Computed values

RPBE on rescaled r2SCAN geometries run on Al3Ir in P63/mmc, self-supporting film (orientation (10-10), thickness 1.2 nm), atomic layers: 10, termination: Al on both faces (remark: partly reconstructed from the ideal cut) finished: density of states at the Fermi level = 0.349 states/(eV atom)
LDA on PBEsol geometries run on copper dialuminide in I4/mcm, B atoms randomly occupying interstitial sites, c = 6.2/100 per lattice site (remark: the interstitials may not be on their most stable site) finished: density of states at the Fermi level = 0.29 states/(eV atom)
PBEsol run on nickel monoaluminide in Pm-3m, random substitution of aluminum by tantalum, starting from ferromagnetic order, with defects on 24% of aluminum positions, or 11.8 out of 100 sites in the crystal finished: density of states at the Fermi level = 0.56 states/(eV atom)
LDA on PBEsol geometries run on NiSi in Pnma, randomly placed Ir atoms on Ni sites, 12.0 per 100 lattice sites, or 24% of the Ni sites finished: density of states at the Fermi level = 0.26 states/(eV atom)
r2SCAN on PBEsol geometries run on Cu in Fm-3m, randomly placed Br atoms on Cu sites, 5.8 per 100 lattice sites finished: density of states at the Fermi level = 0.27 states/(eV atom)
r2SCAN on PBEsol geometries run on titanium disilicide in Fddd, random substitution of titanium by palladium, defect-to-lattice-site ratio 11.9:100, corresponding to 36% of the titanium positions finished: density of states at the Fermi level = 0.33 states/(eV atom)
r2SCAN run on Ru2Si in Pnma, freestanding [010]-oriented nanowire, 0.93 nm in diameter,, 21 atoms per unit cell, composition Ru14Si7 (remark: magnetic here, unlike the bulk, perhaps spuriously; functionals differ widely on its moments; another spin state competes) finished: density of states at the Fermi level = 0.668 states/(eV atom)
LDA on PBEsol geometries run on tungsten in Im-3m, random substitution of tungsten by chromium, c = 6.0/100 per lattice site finished: density of states at the Fermi level = 0.50 states/(eV atom)